First-principles data

Crystal & System & Method & Remark & Result \\
\hline
TiN(111) having a complete layer of O at the next N positions with H on one O in three, as against amorphous HfO$_2$ with 6.7 OH/nm² & initial uptake of MoO2Cl2 after the inhibitor butanethiol (100 Pa; a layer with a one-molecule gap in each cell wherever it stays), precursor pressure of 10 Pa & transition-state theory on optB88-vdW//r2SCAN+rVV10 (no better than guessing on published processes) & r2SCAN+rVV10 missed its lab check on sticking probabilities; first steps on ideal surfaces, not a film's selectivity; one patch of a glass that a learned potential made; the limits are for a further step that takes 1 s or no time; this approach missed its lab check on selectivity; uptake on oxidised TiN is rough & lower limit of log10 of the uptake rate on oxidised TiN over that on HfO$_2$ at 250 °C -1.1; upper limit of the base-10 logarithm of the uptake rate on oxidised TiN relative to HfO$_2$ at 250 °C 0.1 \\
gas-phase reaction Si(NEtMe)(OMe)3 → SiH(OMe)3 + MeN=CHMe & - & transition-state theory on ωB97M(2)//PBE0-D3(BJ) & not checked against measurements & log10 of the first-order rate coefficient at the high-pressure limit, in s⁻¹, at 200 °C -21.4; log10 of the first-order rate coefficient at the high-pressure limit, in s⁻¹, at 300 °C -15.3; log10 of the first-order rate coefficient at the high-pressure limit, in s⁻¹, at 400 °C -11.1 \\
dissociation of the gas-phase dimer (CuCl)2 into two CuCl monomers & - & r2SCAN-D4//ωB97X-D3(BJ) & not checked against measurements & dissociation energy at 0 K 2.38 eV \\
gaseous SiF2(SMe)⁺ & singlet, cation of: difluoro(methanethiolato)silicon & ωB97X-D3(BJ) & - & zero point energy (ZPE) 1.269 eV; lowest vibrational frequency in the harmonic approximation 73 1/cm; highest harmonic vibrational frequency 3230 1/cm \\
monoclinic (P21/c) ZrO2 with Ge on 3.12% of the cation sites and Ti on 3.12% of the cation sites & stress-free, one quasi-random Zr30GeTiO64 cell & r2SCAN+rVV10 & - & mass density ρ 5.781 g/cm³; effective IR-active phonon frequency 343 1/cm \\
AlN(0001), with NH2 on three in four of the top Al atoms and NH3 on the rest & acetic acid adsorbed, 1.00 nm² cell & rev-vdW-DF2//r2SCAN+rVV10 & not checked against measurements; the polar slab has an unscreened field & energy change on adsorption of the intact molecule (negative if bound) -0.54 eV \\
bare Ru(0001) & reaction C6H15O3Si* + H2O → Si(nPr)(OMe)3 + OH* at a full inhibitor layer of trimethoxy(propyl)silane (bound by Si(nPr)(OMe)3 → SiC6H15O3* + ½ H2; 1.9 per nm²), 1.57 nm² cell & rev-vdW-DF2//r2SCAN+rVV10 & r2SCAN+rVV10 missed its lab check on layers' densities and losses & activation energy E$_a$ referenced to the adsorbed state 0.96 eV; energy of the transition state with respect to the separated reactants 0.69 eV; reaction energy before product desorption, relative to the separated reactants -0.51 eV; ΔE, separated reactants → separated products 0.42 eV; energy cost of desorbing the volatile by-product 0.93 eV \\
low-density a-InGaZnO$_4$ (ρ = 5.24 g/cm³) & O atom (bonded to 1 In, 1 Ga and 2 Zn; 2.96 Å from the defect) at interstitial H (charge -1; as a hydroxyl; nearest metals Zn at 2.5 Å, In at 2.7 Å, Zn at 2.7 Å, Ga at 3.0 Å and Zn at 3.2 Å) & r2SCAN & such values missed their lab check; a learned potential made the glass; metals trap two of the electrons, and in HSE06 such forms are almost never as stable as charge +1; includes a lasting rearrangement of the glass & nuclear quadrupole coupling constant C_Q of ¹⁷O -2.88 MHz; asymmetry parameter of the nuclear quadrupole interaction 0.56 \\